Computed values

crystal, case, functional, remark, Bader charge of the reacting O atom at the transition state [e], Bader charge of the reacting H atom at the transition state [e], Bader charge of the reacting Mo atom at the transition state [e], Bader charge of the reacting Cl atom at the transition state [e]
amorphous SiO2 with 4.1 OH per nm², "reaction O-H* + MoOCl4 → O-MoOCl3* + HCl at a full inhibitor layer of ethanol (bound by EtOH + OH* → C2H5O* + H2O; 3.4 per nm²), 1.45 nm² cell", r2SCAN+rVV10, one patch of a glass that a learned potential made; the slab has a lower form, -1.38, 0.52, 2.48, -0.53